Simulation summary

Li4O3 in Fddd was studied in r2SCAN, where its magnetic moment equals 0.00 μB per atom.
CuRu in Pmma was studied in r2SCAN, where its enthalpy of formation equals 0.28 eV/atom.
TiNdTe3 in Pnma (treated as non-magnetic) was studied in r²SCAN+rVV10, where its crystallographic density Dx equals 6.98 g cm⁻³ and its N(EF) equals 0.843 per eV per atom.
Within r2SCAN, Zr5B4 in Immm is found to have an enthalpy of formation of -0.64 eV/atom.
Within the RPA on the rivals' mixture (on r²SCAN's orbitals), Ta2TiSi2N6 in R-3m is found to have a RPA energy relative to competing phases of 48 meV/atom.
Ta2CoS6 in Pm was studied in r²SCAN+rVV10, where its crystallographic density Dx equals 6.00 g cm⁻³, its energy relative to the most stable decomposition products equals 48 meV/atom, its E_coh per atom equals 5.39 eV/atom and its N(EF) equals 0.29 per eV per atom.
pyrochlore Sc2Si2O7 in Fd-3m was studied in HSE06, where its calculated band gap Eg equals 5.67 eV.
Ti3ScO6 in P-62m was studied in r²SCAN+U, where its enthalpy of formation equals -3.15 eV/atom.